Simulation summary

Within r²SCAN+rVV10, the reaction C5H10F3OSi* + H* → C5H11F3OSi at a full inhibitor layer of (dimethylamino)dimethyl(3,3,3-trifluoropropyl)silane (bound by SiMe2(C2H4CF3)(NMe2) + H* → SiC5H10F3* + C2H7N; 2.1 per nm²) on amorphous SiO2 with 4.1 OH per nm² (1.45 nm² cell) (remark: this method missed its lab check on layers' densities and losses; one patch of a glass that a learned potential made; the reference surface relaxed to a lower form; the slab has a lower form) is found to have a reaction energy ΔE, products in the adsorbed state of 2.10 eV, an energy of reaction to the separated products of 2.99 eV and an energy of desorption of the volatile product of 0.88 eV.
Within rev-vdW-DF2//r²SCAN+rVV10, the reaction RuCpEt(CO)2 → Ru(C5H5)Et(CO)* + CO* (RuCpEt(CO)2 = dicarbonyl(cyclopentadienyl)(ethyl)ruthenium) at a full inhibitor layer of bis(dimethylamino)dimethylsilane (bound by SiMe2(NMe2)2 → SiC4H12N* + C2H6N*; 1.1 per nm²) on clean TiN(100) surface (1.78 nm² surface unit cell) (remark: not checked against measurements; its electronic state is in doubt) is found to have a ΔE<sub>r</sub> for forming the adsorbed products from the non-interacting reactants of 0.59 eV.